{"formula": "MgGa2GeN4", "sg": "I-42m, tetragonal", "xc": "HSE06 hybrid DFT", "minimum vertical separation between the two lowest conduction bands near the CBM (HSE06, up to 5 eV) [eV]": 0.96}
{"formula": "In2Sn3S7", "sg": "P21/m", "xc": "HSE06 hybrid DFT", "minimum vertical separation between the two lowest conduction bands near the CBM (HSE06, up to 5 eV) [eV]": 0.00}
{"formula": "ZnGaAsS", "sg": "R3m, rhombohedral", "xc": "HSE06 hybrid DFT", "minimum vertical separation between the two lowest conduction bands near the CBM (HSE06, up to 5 eV) [eV]": 0.62}
{"formula": "Al6Ge5", "sg": "R-3c, rhombohedral", "xc": "HSE06 hybrid DFT", "minimum vertical separation between the two lowest conduction bands near the CBM (HSE06, up to 5 eV) [eV]": 0.17}
{"formula": "InAlTe2", "sg": "I4/mcm, tetragonal", "xc": "HSE06 hybrid DFT", "minimum vertical separation between the two lowest conduction bands near the CBM (HSE06, up to 5 eV) [eV]": 1.90}
{"formula": "CdIn4I6", "sg": "P4/mnc, tetragonal", "xc": "HSE06 hybrid DFT", "minimum vertical separation between the two lowest conduction bands near the CBM (HSE06, up to 5 eV) [eV]": 0.38}
{"formula": "FeBrCl", "sg": "P63mc", "xc": "HSE06 hybrid DFT", "remark": "without spin-orbit coupling", "minimum vertical separation between the two lowest conduction bands near the CBM (HSE06, up to 5 eV) [eV]": 0.00, "HSE06 mean in-plane electron mass m*∥ [m₀]": 6.31}
{"formula": "AgInTe2", "sg": "I-42d", "xc": "HSE06 hybrid DFT", "minimum vertical separation between the two lowest conduction bands near the CBM (HSE06, up to 5 eV) [eV]": 1.64}
{"formula": "YMoO3", "sg": "Pnma, orthorhombic", "xc": "HSE06 hybrid DFT", "remark": "without spin-orbit coupling", "minimum vertical separation between the two lowest conduction bands near the CBM (HSE06, up to 5 eV) [eV]": 0.31}
{"formula": "K2SnAs2S6", "sg": "P-3, trigonal", "xc": "HSE06 hybrid DFT", "minimum vertical separation between the two lowest conduction bands near the CBM (HSE06, up to 5 eV) [eV]": 1.56, "average effective mass of the heavier carrier (HSE06) [m₀]": 2.236}
{"formula": "In2TeS4", "sg": "C2/m", "case": "carriers: both", "xc": "HSE06 hybrid DFT", "minimum vertical separation between the two lowest conduction bands near the CBM (HSE06, up to 5 eV) [eV]": 1.20, "HSE06 hole effective mass along the lightest direction [m₀]": 0.83, "HSE06 hole effective mass along the heaviest direction [m₀]": 2.49, "assured hole DOS mass mdh calculated with the HSE06 hybrid functional [m₀]": 2.25, "hole Fermi surface complexity factor (HSE06)": 2.0, "assured Nv*K* for holes (HSE06)": 2.0}
{"formula": "BaZnGeSe4", "sg": "Ama2, orthorhombic", "xc": "HSE06 hybrid DFT", "minimum vertical separation between the two lowest conduction bands near the CBM (HSE06, up to 5 eV) [eV]": 0.80}
{"formula": "stannite-type Ag2ZnSnS4", "xc": "HSE06 hybrid DFT", "minimum vertical separation between the two lowest conduction bands near the CBM (HSE06, up to 5 eV) [eV]": 2.10}
{"formula": "CuAl3Sb2Te2", "sg": "P-4m2, tetragonal", "xc": "HSE06 hybrid DFT", "minimum vertical separation between the two lowest conduction bands near the CBM (HSE06, up to 5 eV) [eV]": 0.05}
{"formula": "Ag2CdGeSe4", "sg": "Pc, monoclinic", "case": "carriers: electrons", "xc": "HSE06 hybrid DFT", "minimum vertical separation between the two lowest conduction bands near the CBM (HSE06, up to 5 eV) [eV]": 1.09}